First-principles data

Cr2WTiC2 (space group P4mm) by MACE-MPA-0 (machine-learned potential) → lowest zone-center optical phonon frequency (negative if imaginary) 122.3 cm^-1
In6Se5S (space group Cm) by MACE-MPA-0+D3(BJ) (machine-learned potential) → lowest zone-center optical phonon frequency (negative if imaginary) 42.03 cm^-1
Mg2Cl3Br (space group P-6m2) by PET-OMAD-S (machine-learned potential) → lowest zone-center optical phonon frequency (negative if imaginary) 47.26 cm^-1
BiLa4Sb (space group I4mm) by PBE → lowest zone-center optical phonon frequency (negative if imaginary) 50.69 cm^-1
Ni3Fe2Mn (space group P2/m) by MEAM (force field) → lowest zone-center optical phonon frequency (negative if imaginary) 59.93 cm^-1
Mg5S4Te (space group R-3m) by MACE-MPA-0 (machine-learned potential) → lowest zone-center optical phonon frequency (negative if imaginary) 60.41 cm^-1
MoWTe4 (space group Cm) by PET-OMat-S+D3(BJ) (machine-learned potential) → lowest zone-center optical phonon frequency (negative if imaginary) 75.20 cm^-1
NiMgF4 (space group Cmmm) by MACE-MPA-0 (machine-learned potential) → lowest zone-center optical phonon frequency (negative if imaginary) 82.52 cm^-1
Si3C2Sn (space group P3m1) by SevenNet-0 (machine-learned potential) → lowest zone-center optical phonon frequency (negative if imaginary) 77.39 cm^-1
NiFe4 (space group I4/mmm) by PET-OMat-S (machine-learned potential) → lowest zone-center optical phonon frequency (negative if imaginary) 155.3 cm^-1
Zn3Cd2S3Se2 (space group R3m) by LDA → lowest zone-center optical phonon frequency (negative if imaginary) 31.05 cm^-1
AlInNSb (space group R3m) by PET-OMAD-S (machine-learned potential) → lowest zone-center optical phonon frequency (negative if imaginary) 70.96 cm^-1